First-principles data

Positive charge carriers (holes) in orthorhombic Mg3WN3 [Cmcm, orthorhombic] was studied in r²SCAN+SOC (remark: The undoped crystal's own electrons and holes change the coefficient by 10 μV/K or more up to 10²⁰ per cm³ at 300 K, up to 10²⁰ at 600 K and up to 10²¹ at 900 K, and the second set's often at heavier doping and lower temperature too. Those values, of which some even have their sign reversed, hang on the overlap, and on giving electrons and holes the same relaxation time. r2SCAN can close a real gap), where its Seebeck coefficient at 600 K and a carrier concentration of 1e+18 cm⁻³ equals -3 uV/K, its Seebeck coefficient at 600 K and a carrier concentration of 1e+19 cm⁻³ equals -3 uV/K, its Seebeck coefficient at 600 K and a carrier concentration of 1e+20 cm⁻³ equals -2 uV/K and its Seebeck coefficient at 600 K and a carrier concentration of 1e+21 cm⁻³ equals -14 uV/K.

Positive charge carriers (holes) in orthorhombic RbCdAuS2 [Pcca, orthorhombic] was studied in r²SCAN+SOC, where its (PF/τ)_max (300 K) equals 4.5 ×10¹⁰ W/(m K² s), its (PF/τ)_max (600 K) equals 12 ×10¹⁰ W/(m K² s) and its (PF/τ)_max (900 K) equals 21 ×10¹⁰ W/(m K² s).

Electron transport in rhombohedral HgZnO2 [R-3m, rhombohedral] was studied in HSE06+SOC, where its max. power factor/τ (Seebeck magnitude ≥ 100 μV/K, T = 300 K) equals 16 ×10¹⁰ W/(m K² s).

ε-Zn(OH)2 was studied in r²SCAN (remark: signs depend on the cell's orientation), where its r63^ion equals 0.74 pm/V, its r52^ion equals 0.67 pm/V and its r41^ion equals 0.59 pm/V.

Within r²SCAN, monoclinic ZnAl2SiO6 [C2/c, monoclinic] (600 K) is found to have a frequency at 50% cumulative lattice thermal conductivity for 100 nm grains of 74 cm⁻¹ and a frequency at 90% cumulative lattice thermal conductivity for 100 nm grains of 446 cm⁻¹.

rhombohedral Mg3V2O8 [R-3m, rhombohedral] was studied in r²SCAN, where its wavenumber ν̃ of the most intense IR line equals 840 cm⁻¹, its absolute infrared intensity of the most intense band equals 3075 km/mol, its sum of infrared (IR) band intensities equals 9286 km/mol and its largest ωLO among the polar modes equals 950 cm⁻¹.

orthorhombic Cu2SiSe3 [Cmc2_1, orthorhombic] was studied in r²SCAN, where its specific heat at constant volume at 298 K equals 0.353 kJ/(kg K).

Within HSE06+SOC, electron transport in orthorhombic BaGe [Cmcm, orthorhombic] is found to have a Seebeck coefficient at 900 K and a carrier concentration of 1e+18 cm⁻³ of -16 uV/K, a Seebeck coefficient at 900 K and a carrier concentration of 1e+19 cm⁻³ of -16 uV/K, a Seebeck coefficient at 900 K and a carrier concentration of 1e+20 cm⁻³ of -20 uV/K and a Seebeck coefficient at 900 K and a carrier concentration of 1e+21 cm⁻³ of -46 uV/K.